compound, space group, case, functional, remark, result
polar orthorhombic (Pca21) HfO2 with Ti on 6.25% of the cation sites, -, "(111) film at -3% biaxial strain, one quasi-random Hf30Ti2O64 cell, uniform polarization reversal with oxygen crossing the cation planes, through Pbcm", r²SCAN, not checked against measurements, "activation barrier for ferroelectric switching 133.6 meV per formula unit; ΔE(reversed − initial), same dopant site occupancy -5.9 meV per formula unit; Ps = ΔP/2 along the c axis 67.7 μC cm⁻²"
HfN, "Fm-3m, No. 225", "randomly distributed H_N substitutional defects, 5.8 per 100 lattice sites, or 12% of the N sites, atoms at rest, averaged over directions", r²SCAN + Kubo-Greenwood on PBEsol geometries, not checked against measurements, residual electrical resistivity 66.6 μΩ·cm; ρ_res/c (c = defect concentration) 12 μΩ cm per % of sites
bare ruthenium(0001), -, "reaction Ru(chd)(CO)3 → Ru(chd)(CO)3* (between the inhibitors; Ru(chd)(CO)3 = tricarbonyl(1,3-cyclohexadiene)ruthenium) at a full inhibitor layer of trimethoxy(propyl)silane (bound by Si(nPr)(OMe)3 → SiC6H15O3* + ½ H2; 1.9 per nm²), 1.57 nm² cell, gas at 10 Pa", transition-state theory on r²SCAN+rVV10, "not checked against measurements; from a constrained structure, not a true saddle; the inhibitors move aside, over an unknown barrier; the top may be a constrained point on the way into the layer; with estimated vibrations", "log₁₀ of the Arrhenius prefactor for the surface reaction starting from the adsorbed state, in s⁻¹, at 250 °C 12.1; log10 of the forward rate constant from the adsorbed state (s⁻¹) at 250 °C -0.6"
a-In–Ga–Zn–O with cation ratio In:Ga:Zn = 4:2:3, -, "O atom (bonded to 2 In and 1 Zn; 1.69 Å from the defect) at interstitial H (charge +1; as a hydroxyl; nearest metals Zn at 2.4 Å, In at 2.5 Å, Zn at 2.6 Å, In at 2.7 Å and Ga at 3.0 Å)", r²SCAN, "not checked against measurements; a learned potential made the glass; without the cell's charged background, about 0.2 eV higher per unit of positive charge; with the core hole its sign may differ", "initial-state oxygen 1s core-electron binding energy minus its mean value in the film without defects 0.27 eV; O 1s binding energy shift in the initial-state approximation, relative to the same atom without the defect 0.53 eV"